{"compound": "Ge3TeSe2", "space_group": "Pnma, orthorhombic", "method": "Meep, on r2SCAN+rVV10 with the gap of HSE06", "polarization extinction ratio (PER) of the wire grid at 365 nm [dB]": 53.9, "wire-grid transmission for the passed polarisation at 365 nm [%]": 57}
{"compound": "Tl2Ti2O7", "space_group": "P21, monoclinic", "method": "DFT (r2SCAN)", "average volume per atom [Å3/atom]": 11.9}
{"compound": "MoRu3Os4", "space_group": "P-6m2, hexagonal", "method": "time-dependent r2SCAN", "energy of the dominant peak in the electron energy-loss spectrum from time-dependent DFT [eV]": 30.2}
{"compound": "Nb2GeSi2As", "space_group": "P4mm, tetragonal", "method": "DFT (r2SCAN)", "average volume per atom [Å3/atom]": 16.2}
{"compound": "NaBiSe2", "space_group": "R-3m", "observed": "NaBiSe2 (NaCl type, disordered cations, Fm-3m): density = 6.4 g/cm³ (powder, pycnometer)", "method": "r2SCAN+rVV10", "density [g cm⁻³]": 6.13, "ΔE vs. competing phases [meV per atom]": -77, "E_coh [eV/atom]": 3.13}
{"compound": "GdLu3O6", "space_group": "Pm, monoclinic", "method": "hybrid DFT (HSE06)", "computed smallest direct band-gap energy E_g,dir [eV]": 5.34, "computed band gap with SOC [eV]": 5.24}
{"compound": "CSe2", "space_group": "Cmce", "system": "(201) surface", "method": "r2SCAN+rVV10", "specific surface energy [J m-2]": 0.12}
{"compound": "Pt4AsTe2", "space_group": "R3m", "method": "DFT (PBEsol)", "phonon-limited resistivity along the most conductive direction at room temperature, including spin-orbit coupling [μΩ·cm]": 20.37, "ρ_max/ρ_min over crystal directions (SOC included)": 10.26, "phonon contribution to the resistivity at 77 K (Ziman formula, spin-orbit effects included) [μΩ·cm]": 6.03, "relative temperature coefficient of the electron-phonon resistivity, d(ln ρ)/dT, at room temperature with spin-orbit coupling (SOC) [% per K]": 0.345, "electron transport lifetime τ_tr at room temperature (Drude model, SOC included) [fs]": 9.7, "plasma frequency (PBEsol+SOC) [eV]": 4.16}
{"compound": "SrCa3Al2Ge2O12", "space_group": "R3m, rhombohedral", "method": "r2SCAN+rVV10", "charge-current spin polarization P_j (majority spin positive) [%]": -23, "rms Fermi velocity [10⁵ m/s]": 2.38, "minimum directional plasma frequency [eV]": 2.29, "resistivity × mean free path (ρλ) [10⁻¹⁶ Ω m²]": 22.0, "ρ_0λ along the optimal transport axis [10⁻¹⁶ Ω m²]": 21.4, "worst-axis ρλ product [10⁻¹⁶ Ω m²]": 23.4}
{"compound": "NaSc2B2O2", "space_group": "R-3m", "method": "DFT (r2SCAN)", "formation energy [eV/atom]": -2.08}
{"compound": "LiZr3N4", "space_group": "Pm-3m, cubic", "method": "DFT (r2SCAN)", "electrical resistivity at 300 K [μΩ·cm]": 20.6}
{"compound": "Mn2Fe3Al3", "space_group": "Cmmm, orthorhombic", "method": "DFT (PBEsol)", "ρ_ph(300 K) along the most conductive axis [μΩ·cm]": 34.70, "mean current spin polarization ⟨P⟩ (e-ph scattering only) [%]": 49, "magnitude of the mean phonon-limited current spin polarization [%]": 49, "maximum spin polarization of the phonon-limited current over all directions [%]": 68}
{"compound": "Sc6Si10O29", "space_group": "P-1, triclinic", "method": "DFT (r2SCAN)", "computed E_g [eV]": 5.04}
{"compound": "RbMgAlP2", "space_group": "P2/m", "system": "temperature: 300, mass of: Rb, mass: 39.1", "method": "Boltzmann equation in r2SCAN, with Rb's mass set to 39.1", "κ_l,avg (300 K, BTE, r2SCAN, mass of one element modified) [W/(m·K)]": 5.66, "largest principal value of the r2SCAN BTE lattice thermal conductivity tensor at room temperature with the mass of one element artificially altered [W/(m·K)]": 8.04, "smallest principal component of the lattice thermal conductivity tensor at room temperature from the Boltzmann transport equation with r²SCAN and a modified mass for one element [W/(m·K)]": 2.73, "r2SCAN-BTE phonon thermal conductivity anisotropy factor (highest/lowest direction) at room temperature after changing the atomic mass of one element": 2.95, "isotopically pure average lattice thermal conductivity at room temperature (r2SCAN, BTE, one element's mass changed) [W/(m·K)]": 5.73, "r²SCAN BTE mode-averaged phonon linewidth normalized by frequency at room temperature with mass substitution on one element [%]": 0.95}
{"compound": "SnW2O8", "space_group": "P2/c, monoclinic", "method": "DFT (r2SCAN)", "density [g cm⁻³]": 7.54, "ΔE vs. competing phases [meV per atom]": 67, "E_coh [eV/atom]": 5.94}
{"compound": "Sc4SbSeI4", "space_group": "P2/m, monoclinic", "method": "DFT (r2SCAN)", "modulus of rigidity (G) [GPa]": 12, "Young's modulus (Y) [GPa]": 29}
{"compound": "KV6S8", "space_group": "P-3, trigonal", "method": "DFT (r2SCAN)", "formation energy [eV/atom]": -1.34}
{"compound": "AgGe2P3", "space_group": "Imm2, orthorhombic", "method": "hybrid DFT (HSE06)", "computed E_g [eV]": 0.10}
{"compound": "Ba4GaSb3O12", "space_group": "R-3m, rhombohedral", "method": "r2SCAN+rVV10", "magnetic moment per atom [μB/atom]": 0.00}
{"compound": "Co4Si7P", "space_group": "P-43m, cubic", "method": "DFT (r2SCAN)", "K_0 [GPa]": 198}
{"compound": "YSeS", "space_group": "P21/c, monoclinic", "method": "DFT (r2SCAN)", "magnetic moment per atom [μB/atom]": 0.00}
{"compound": "Rb3MgTiBr9", "space_group": "P6322, hexagonal", "method": "DFT (r2SCAN)", "computed Kane parameter E_p for the transition across the lowest direct bandgap [eV]": 0.00}
{"compound": "Tm3S4", "space_group": "Pmmm, orthorhombic", "method": "r2SCAN+rVV10", "K_0 [GPa]": 79}
{"compound": "Ba6LaY(BO3)6", "space_group": "R-3, rhombohedral", "method": "DFT (r2SCAN)", "average volume per atom [Å3/atom]": 14.8}